Computed values

We ran r2SCAN meta-GGA on Y₂CoSi₃ [P6/mmm, hexagonal] and found that its unscreened free-carrier plasma energy ħω_p is 3.22 eV, its unscreened plasma energy (minimum over polarisation directions) is 3.04 eV, its energy of the lowest-lying plasmon is 16.34 eV, its opaque-surface solar absorptance α_sol is 51 %, its T_lum (film thickness 10 nm) is 31 % and its bandwidth of hyperbolic dispersion is 0.00 eV.
When V₂RhIr₅ [Amm2, orthorhombic] is calculated with r2SCAN meta-GGA, the L* value is 85, the CIELAB a* (+ red, − green) is 0.00, the CIELAB b* is -3 and the chroma in the CIE L*a*b* colour space is 3.
When Sc₃PtGaAl₂Ge₂ [Amm2, orthorhombic] is calculated with r2SCAN meta-GGA, the mean Sc Bader volume is 11.6 Å3, the mean Pt Bader volume is 31.9 Å3, the mean Ga Bader volume is 17.0 Å3, the mean Al Bader volume is 8.4 Å3 and the mean Ge Bader volume is 28.2 Å3.
We ran r2SCAN meta-GGA on Na₂BaInF₈ [P2/m, monoclinic] and found that its electron m* at 9° relative to the a axis is 10 mₑ and its electron m* at 9° relative to the a–b plane normal is 41 mₑ.
We ran HSE06 hybrid DFT on Y7Ta3O18 [P-1] and found that its calculated E_g is 4.55 eV.
When Y₆PtSe₅ [C2/m, monoclinic] is calculated with r2SCAN meta-GGA, the L* value is 63, the CIELAB a* (+ red, − green) is 7, the CIELAB b* is 19 and the chroma in the CIE L*a*b* colour space is 20.
When AuSc₄TeSe₂ [P2/m, monoclinic] is calculated with r2SCAN meta-GGA, the average Au Bader charge is -1.98 e, the average Sc Bader charge is 1.60 e, the average Te Bader charge is -1.40 e and the average Se Bader charge is -1.52 e.
We ran r2SCAN meta-GGA on Mg₂CuAu₈ [Immm, orthorhombic] and found that its L* value is 88, its CIELAB a* (+ red, − green) is 2, its CIELAB b* is 10 and its chroma in the CIE L*a*b* colour space is 10.
We ran r2SCAN meta-GGA on YHf₂Co₂ [I4/mmm, tetragonal] and found that its electric field gradient V_zz at Co is 0.48 ×10²¹ V/m², its cobalt electric field gradient (EFG) asymmetry parameter is 0.00, its Co quadrupolar coupling magnitude is 4.91 MHz and its max. NQR freq. (Co) is 1.05 MHz.
When Pb2MgPuO8 [Cmmm] is calculated with r2SCAN meta-GGA, the electron effective mass m* is 11.00 mₑ.
We ran r2SCAN+rVV10 on SrInSnBi [Pmmm, orthorhombic] and found that its bulk modulus K is 43 GPa.
We ran r2SCAN+U shifted to the HSE06 gap on monoclinic CeTaO4 [P21/c] and found that its static refractive index n(0) is 2.08, its clamped-ion dielectric permittivity ε(∞) is 4.32, its refractive index n (λ = 589 nm) is 2.13, its long-wavelength birefringence is 0.043, its 589 nm birefringence is 0.061 and its energy at which direct absorption first reaches 1 per micrometre is 2.81 eV.